Computed values

Task: estimate the rev-vdW-DF2//r2SCAN+rVV10 result for the reaction AsH2C(CH3)3(g) + Cl* → AsHC(CH3)3* + HCl(g) (exchange with a surface group; the molecule's H atom bonds to the surface group's Cl atom, and the rest of the molecule stays on the surface) at a surface Ga atom at the trench's edge on β2 phase of the otherwise clean GaAs(001)-(2×4) surface (neighbouring As atom carrying H, lateral cell area 2.55 nm²) (remark: not checked against measurements).
Answer: adsorption energy prior to reaction, negative for binding -0.93 eV, net reaction energy including product desorption, from separated reactants to separated products 0.27 eV, E(adsorbed products) − E(separated reactants), before desorption -0.23 eV and ΔE_des of the gaseous product 0.49 eV

Task: estimate the rev-vdW-DF2//r2SCAN+rVV10 result for the reaction WCl5 → WCl4* + Cl* (dissociative adsorption) on adsorbate-free Al(111) (1.10 nm² simulation cell) (remark: not checked against measurements).
Answer: adsorption energy prior to reaction, negative for binding -2.87 eV, energy of reaction, from isolated reactants to product -3.25 eV and energy change from the separated reactants to the product, at the best site located -3.42 eV